Simulation summary

Task: estimate the r2SCAN+rVV10 result for the band of the C-H stretch of CH bonded to two C and Zr (5 modes per cell) at the reacting site after the step O-SiMe3* + ZrCp(NMe2)3 → O-Zr(C5H5)(NMe2)2* + SiMe3(NMe2) (earlier: SiMe3(NMe2) binds at O-H and loses NMe2 as HNMe2) on α-cristobalite SiO2(101) slab bearing 4.9 single silanols (≡Si-OH) per square nanometer of surface (cell covering 1.6 square nanometres) (remark: not checked against measurements; the product may have lower forms).
Answer: per-cell infrared absorption intensity for light polarized normal to the surface 4.7 km/mol

Q: What does r2SCAN+rVV10 give for the band of the Si-Cl stretch of Cl bonded to Hf and Si (mixed with the symmetric Si-Cl stretch of Cl bonded to Si; skeletal bend at Si bonded to three Cl and O; one mode per cell) at the reacting site after the step SiCl4 → SiCl3* + Cl* on bare monoclinic HfO2(-111) (1.3 nm² cell) (remark: not checked against measurements; the product may have lower forms)?
A: The per-cell infrared absorption intensity for light polarized normal to the surface is 0.4 km/mol.

Task: estimate the rev-vdW-DF2 result for the band of the rock of SiH2 bonded to Cl and Si (mixed with the motion of the slab's own bonds; one mode per cell) at the reacting site after the step SiH2Cl2(g) → SiH2Cl* + Cl* (at the two atoms of one dimer (bare Si and bare Si)) on otherwise hydrogen-saturated 2×1 silicon (001) surface (cell covering 2.4 square nanometres) (remark: not checked against measurements; the product may have lower forms).
Answer: per-cell infrared absorption intensity for light polarized normal to the surface 0.8 km/mol

Task: estimate the DFT (PBEsol) result for the band of the symmetric N-C stretch of CH3 bonded to N (one mode per cell) at the reacting site before the step NMe2* → NMe* + CH3* (earlier: NMe2 is adsorbed alone) on bare Ru(0001) surface (cell covering 1.0 square nanometres) (remark: not checked against measurements).
Answer: per-cell infrared absorption intensity for light polarized normal to the surface 3.8 km/mol

Q: What does DFT (PBEsol) give for the band of the rock of CH3 bonded to Si (the higher in wavenumber of 2 such; 3 modes per cell) at the reacting site after the step O-H* + SiMe3(NMe2) → O-SiMe3* + HNMe2 on hydroxylated (-111) surface of monoclinic ZrO2 with 4.5 bridging OH groups per nm² (cell covering 1.3 square nanometres) (remark: not checked against measurements; the product may have lower forms; rough, from few k-points)?
A: The in-plane infrared intensity Ix + Iy per cell is 360 km/mol.

Q: What does DFT (PBEsol) give for the band of the symmetric C-H stretch of CH3 bonded to Al (one mode per cell) at the reacting site after the step SiMe3* → SiMe2* + Me* (earlier: SiMe3(NMe2) dissociates at its bond to NMe2) on bare Al(111) surface (cell covering 1.1 square nanometres) (remark: not checked against measurements; the product may have lower forms)?
A: The per-cell infrared absorption intensity for light polarized normal to the surface is 7.2 km/mol.

Task: estimate the rev-vdW-DF2 result for the band of the scissor of SiH2 bonded to N and O (mixed with the C-C stretch of CH3 bonded to C; one mode per cell) at the reacting site before the step O-H* + O-SiH2(NEt2)* → (O)2SiH2* + HNEt2 (earlier: SiH2(NEt2)2 binds at O-H and loses NEt2 as HNEt2) on amorphous InGaZnO4 with 6.9 OH/nm² (cell covering 1.2 square nanometres) (remark: not checked against measurements; one small patch, and a learned potential made the glass).
Answer: per-cell infrared absorption intensity for light polarized normal to the surface 11 km/mol

Q: What does DFT (PBEsol) give for the band of the torsion of CH3 bonded to three Mo (one mode per cell) at the reacting site after the step Pt(MeCp)Me3 → Pt(MeCp)Me2* + Me* on bare Mo(110) surface (cell covering 1.1 square nanometres) (remark: not checked against measurements; other bonds also changed, which the equation doesn't show; the product may have lower forms)?
A: The per-cell infrared absorption intensity for light polarized normal to the surface is 0.0 km/mol.

Q: What does rev-vdW-DF2 give for the band of the antisymmetric Si-N stretch of N bonded to Hf and two Si (one mode per cell) at the reacting site before the step N-HfCl3* + N2H4 → N-HfCl2(NHNH2)* + HCl (earlier: HfCl4 binds at N-H and loses Cl as HCl) on (0001) face of beta-Si3N4 carrying 6.0 NH2 sites and 6.0 NH sites per nm² (cell covering 1.5 square nanometres) (remark: not checked against measurements)?
A: The per-cell infrared absorption intensity for light polarized normal to the surface is 56 km/mol.

Task: estimate the DFT (PBEsol) result for the band of the bend of OH bonded to two Al (mixed with the Mo-F stretch of F bonded to Mo; the 4th highest in wavenumber of 4 such; one mode per cell) at the reacting site after the step O-H* + MoF6 → O-MoF5* + HF on hydroxyl-terminated α-Al2O3(0001) (15.3 μ-OH/nm²) (cell covering 1.4 square nanometres) (remark: not checked against measurements; the product may have lower forms; less sure, as it couples to atoms that were held; rough, from few k-points).
Answer: in-plane infrared intensity Ix + Iy per cell 260 km/mol

Task: estimate the DFT (PBEsol) result for the band of the rock of BH2 bonded to two Si (mixed with the twist of BH2 bonded to two Si; one mode per cell) at the reacting site after the step B2H6(g) → BH3* + BH3(g) (at the two atoms of one dimer (bare Si and bare Si)) on otherwise H-covered Si0.25Ge0.75(001)-2×1 (2.5 nm² cell) (remark: not checked against measurements; the product may have lower forms).
Answer: per-cell infrared absorption intensity for light polarized normal to the surface 0.0 km/mol

Q: What does r2SCAN+rVV10 give for the band of the twist of CH2 bonded to C and S (mixed with the rock of CH3 bonded to C; one mode per cell) at the reacting site after the step EtSH → SEt* + H* (EtSH dissociates at a bond to H) on bare W(110) (1.1 nm² cell) (remark: not checked against measurements; the product may have lower forms)?
A: The per-cell infrared absorption intensity for light polarized normal to the surface is 0.2 km/mol.